Computed values

With DFT (PBEsol), we obtain for Cu diffusion along the Σ5 (001) twist grain boundary in fcc Ir (remark: the same calculation in r2SCAN missed its lab check) a migration barrier of the pair of substitutional Cu and a vacancy on Ir sites (along [310]) of 1.02 eV, a migration barrier of the pair of substitutional Cu and a vacancy on Ir sites (along [-130]) of 1.03 eV, a migration barrier of the Cu interstitial or interstitialcy (along [310]) of 1.25 eV and a migration barrier of the Cu interstitial or interstitialcy (along [-130]) of 1.25 eV.